DFT results

Q: What does hybrid DFT (HSE06) give for anatase-type SnO2 (space group I41/amd)?
A: The density is 6.147 g/cm3, the mean NN distance is 2.053 angstrom, the cell parameter a is 3.991 angstrom, the unit-cell edge length c is 10.22 angstrom and the min. NN distance for Sn is 2.053 angstrom.
As measured, SnO2 (rutile, P42/mnm) has a density of 6.85 g/cm³.

Q: What does hybrid DFT (HSE06) give for Be2Hg3S4Se (space group Imm2)?
A: The density is 6.450 g/cm3, the mean NN distance is 2.333 angstrom, the cell parameter a is 3.810 angstrom, the unit-cell edge length b is 3.846 angstrom and the mean distance d_avg of the 4 nearest atoms from the Be site is 2.205 angstrom.

Task: estimate the DFT (r2SCAN) result for Ag6SbPSe6 (space group R3).
Answer: density 6.187 g/cm3, mean NN distance 2.506 angstrom, cell parameter a 11.44 angstrom, unit-cell edge length c 9.046 angstrom and mean distance d_avg of the 4 nearest atoms from the Se site 2.618 angstrom

Q: What does DFT (r2SCAN) give for Fe4CoSn4 (space group I4/m)?
A: The density is 7.535 g/cm3, the mean NN distance is 2.530 angstrom, the cell parameter a is 9.568 angstrom, the unit-cell edge length c is 3.645 angstrom and the mean distance d_avg of the 6 nearest atoms from the Sn site is 2.768 angstrom.